Calculated properties

α-quartz silica, nitrogen-on-oxygen substitution (N_O), charge state 0, C1 symmetry by HSE06 at r2SCAN's lattice → interatomic distance d_N–Si from the defect N, averaged over 2 adjacent Si atoms 1.704 Å
diamond cubic silicon, arsenic–nitrogen complex (As_Si–N_i), charge state 0, Cs symmetry by r2SCAN → average N–Si bond length (2 bonds of the defect N, 64-site supercell, single k-point) 1.718 Å, total magnetic moment (spin contribution) 0 μB